LDA gives the (100) surface of Ag3Al [C2/m] (6.0 Å film) an electron work function of 4.68 eV.